Computed values

Compound  System  Theory  Remark  Result
the aqueous equilibrium [TiO(C2H4O2)(H2O)4]²⁺ + C2H4O2 ⇌ [TiO(C2H4O2)2(H2O)3]²⁺ + H2O  ligand, in any protonation state: acetate  ωB97M-V/C-PCM//B3LYP-D4 with no outer waters  not checked against measurements, and ωB97M-V/SMD's mean absolute error on binding constants is 9.3 log units  log10 of the equilibrium constant at 25 °C -3.9
the reaction N2H4* → 2 NH2* on Ir(211) precovered with 9.1 NH per nm²  1.09 nm² cell  harmonic transition-state theory on RPBE//rev-vdW-DF2  the barrier may be too high, as the path starts above the reactants' lowest state; the saddle has no imaginary mode on a rigid slab; the layer rearranges into a higher form than its reference, and a lower one may exist; the barrier may be too low, as DFT didn't follow the whole path  log10 of the forward rate constant in s⁻¹ (200 °C) 1.9; log10 of the forward rate constant in s⁻¹ (300 °C) 3.8; log10 of the forward rate constant in s⁻¹ (400 °C) 5.2
gas-phase dissociation PtCl2(PMe3) → PtCl2 + PMe3  -  ωB97M-V//ωB97X-D3(BJ)  not checked against measurements  bond dissociation energy at 0 K 3.03 eV
Si–O bond cleavage in SiF3-OSiH3 (a cluster model of SiO2) by F⁻ in aqueous solution  no further explicit solvent waters, etchant at 1 M, associative pathway  r2SCAN-D4/SMD//B3LYP-D4  this method missed its lab check; with so few waters the separated reactants lie too high, so the etchant seems too reactive  Gibbs energy of the reactant complex relative to the separated reactants (25 °C) 14.0 kJ/mol; Gibbs energy of the intermediate relative to the separated reactants (adduct, 25 °C) -120.9 kJ/mol; Gibbs energy of the product complex relative to the separated reactants (25 °C) 21.7 kJ/mol
monoclinic zirconium(IV) oxide  La_Zr–Si_Zr pair, net charge -1 e  DFT (r2SCAN)  -  Bader charge of O (mean over 2 atoms 1.4 Å from the defect's centre) -1.49 e; Bader charge of O (one atom 2.4 Å from the defect's centre) -1.50 e; Bader charge of O (one atom 2.7 Å from the defect's centre) -1.35 e; Bader charge of O (one atom 2.8 Å from the defect's centre) -1.30 e; Bader charge of O (one atom 3.0 Å from the defect's centre) -1.52 e; Bader charge of O (mean over 2 atoms 3.1 Å from the defect's centre) -1.33 e
A-lanthanum sesquioxide  Pt_La center  hybrid DFT (HSE06)  a charge may not be stable; a further charge may be stable  highest stable charge 4 e
layered hexagonal (held flat) AlN with In on 4.17% of the cation sites and Lu on 4.17% of the cation sites  stress-free, one quasi-random Al44In2Lu2N48 cell  HSE06 on r2SCAN+rVV10 geometries  not checked against measurements  energy relative to the wurtzite phase 231.9 meV per formula unit
the second transition state in the aqueous cleavage of the Si-O bond of Si(OH)2F-OSiH3 (a cluster model of SiO2) by H3PO4  6 further explicit waters, etchant at 1 mol/L, associative path; at this point: H transfer  ωB97M-V/SMD//B3LYP-D4  -  Si-O Wiberg bond order (bond to the leaving group) 0.43; intrinsic atomic orbital charge on the central Si 1.91 e; intrinsic atomic orbital charge on the leaving O -0.93 e
amorphous GaZnO_x (Ga/Zn = 2/1)  Zn atom (neighbours O at 1.93, 1.95 and 1.96 Å; nearest metal Zn at 2.86 Å; 1.76 Å from the defect) at an O vacancy (charge +1; the missing O was bonded to 2 Ga and 2 Zn; nearest metals Zn at 1.8 Å, Zn at 1.8 Å, Ga at 2.1 Å, Ga at 2.4 Å and Ga at 3.5 Å)  LAK on r2SCAN geometries  a learned potential made the glass; this form is never the stable one in HSE06  net s spin on the atom (in its PAW sphere) 0.020 electrons; net p spin on the atom (in its PAW sphere) 0.024 electrons; net d spin on the atom (in its PAW sphere) 0.015 electrons
tungsten vacancy close to the a-HfO2/ML-WS2 interface  3.1 Å from interface 2 on the monolayer WS2 side, 6-fold S-coordinated site  HISS  one site in one model; a metastable level in HSE06; not converged with the cell's size; the same calculation in HSE06 missed its lab check  transition level above valence band of monolayer WS2 (+2/0) 0.70 eV
amorphous InZnO_x (In/Zn = 5/1)  O atom (bonded to 3 In and 2 Zn; 2.85 Å from the defect) at interstitial H (charge -1; as H on metal; nearest metals In at 1.8 Å, In at 1.9 Å, Zn at 2.2 Å, Zn at 3.5 Å and In at 3.5 Å)  DFT (r2SCAN)  not checked against measurements; a learned potential made the glass; usually not the lowest form at this charge; without the cell's charged background, about 0.2 eV higher per unit of positive charge; with the core hole its sign may differ  initial-state O 1s binding-energy shift (relative to its element's mean in the defect-free film) 0.10 eV; initial-state O 1s binding-energy shift (relative to the same atom without the defect) -0.01 eV
gas-phase ion-pair formation e⁻ + LaCl2(NEt2) → LaCl2⁻ + NEt2⁺ (rearranged) + e⁻  -  B2GP-PLYP-D3(BJ)//ωB97X-D3(BJ)  not checked against measurements  thermochemical threshold energy at 0 K 7.57 eV